Simulation summary

HSE06-D3(BJ)//r²SCAN+rVV10 with a ωB97M-V cluster correction run on (101)-oriented alpha-cristobalite SiO2 with a silanol number of 4.9 OH/nm2 (all single silanols), reaction O-Ti(C5Me5)(OMe)2* + H2O → O-Ti(C5Me5)(OH)(OMe)* + MeOH (co-reactant's ligand exchange; following O-H* + Ti(C5Me5)(OMe)3 → O-Ti(C5Me5)(OMe)2* + MeOH; the grafted Ti is bonded to one O of the surface), lateral cell size 1.63 nm² (remark: r2SCAN+rVV10 missed its lab check on barriers) finished: activation barrier (from the adsorbed state) = 0.86 eV, transition-state energy (relative to the separated reactants) = 0.17 eV, reverse barrier (from the adsorbed products) = 0.13 eV, overall barrier (largest rise from any state to a later one, desorption included) = 0.86 eV
r²SCAN on r²SCAN+rVV10 geometries run on clean monoclinic HfO2(-111) surface, Si atom (in C3H9Si; bonded to 3 C, and to O of the surface) of reacted SiMe3F (split into C3H9Si (on O) and F (on Hf)), adsorbed at a surface density of 0.76 × 10¹⁴ per cm² (remark: other products may be lower) finished: Bader charge of Si (ground state) = 2.90 e, Bader charge of Si (with the core hole, counting its charge) = 2.21 e, adsorbate's gain of Bader electrons with the core hole (which overstates the charge transfer) = 0.25